| compound | system | theory | remark | log10 of the prefactor of the reaction from the adsorbed state in s⁻¹ (250 °C) | log10 of the rate constant of the reaction from the adsorbed state in s⁻¹ (250 °C) |
|---|---|---|---|---|---|
| amorphous Si₃N₄ with surface densities of 4.3 NH₂ and 4.3 NH per nm² | reaction Mo(CO)6 → MoC6O6(NH2)* (in which the surface's Si-N bond parts, with what it took from the surface in brackets) at a full inhibitor layer of HCOOH (bound by HCOOH + NH2* → CHO2* + NH3; 4.3 per nm²), 1.16 nm² surface unit cell, gas-phase pressure of 10 Pa | transition-state theory on r2SCAN+rVV10 | not checked against measurements; its edge-sharing tetrahedra may be unusually reactive; one patch of a glass that a learned potential made; the slab has a lower form; with estimated vibrations | 10.5 | -3.0 |
| methylated amorphous SiO2 (a model of SiOCH), with 2.8 Si-CH3 and 1.4 OH per nm² | reaction O-H* + Ru(EtCp)(NC4H4) → O-Ru(NC4H4)* + EtCpH (Ru(EtCp)(NC4H4) = (ethylcyclopentadienyl)(pyrrolyl)ruthenium), 1.45 nm² cell, gas at 10 Pa | transition-state theory on r2SCAN+rVV10 | this method missed its lab check on sticking probabilities; a lower path may exist; one patch of a glass that a learned potential made; the slab may have a lower form; with estimated vibrations | 12.3 | -10.7 |
| amorphous HfO₂ with 6.7×10¹⁴ OH/cm² | reaction HfCl4 → HfCl3* + Cl* at a full inhibitor layer of trimethoxy(propyl)silane (bound by Si(nPr)(OMe)3 + H* → SiC5H13O2* + CH4O; 2.5 per nm²), less one molecule per cell,, 1.19 nm² surface unit cell, gas-phase pressure of 10 Pa | transition-state theory on r2SCAN+rVV10 | not checked against measurements; from a constrained structure, not a true saddle; one patch of a glass that a learned potential made; with estimated vibrations | 12.6 | 4.7 |
| bare W(110) | reaction Mo(NtBu)2(NMe2)2 → Mo(NtBu)(NMe2)2* + NtBu* (Mo(NtBu)2(NMe2)2 = bis(tert-butylimido)bis(dimethylamido)molybdenum) at a full inhibitor layer of butanal (bound by butanal → C4H7O* + ½ H2; 4.0 per nm²), less one molecule per cell,, 1.48 nm² cell, gas at 10 Pa | transition-state theory on r2SCAN+rVV10 | not checked against measurements; an unconfirmed saddle; its electronic state is in doubt; with estimated vibrations | 9.2 | -10.8 |